When Al2AmCmO6 (No. 44) is calculated with r²SCAN shifted to the HSE06 gap, the refractive index along the a axis at 589 nm is 2.09, the refractive index along the b axis at 589 nm is 2.20 and the real part of the refractive index for E ∥ c at 589 nm is 2.11.

We ran r²SCAN+U on MnTeO4 (P21/c) and found that its magnetic moment per atom is 0.00 Bohr magnetons per atom.

We ran r²SCAN+rVV10 on LiNpCl5 (No. 15) and found that its volume is 28.9 Å^3/atom.

When Fr2AgPuBr6 (Fm-3m) is calculated with r²SCAN+rVV10, the calculated band gap is 1.05 eV.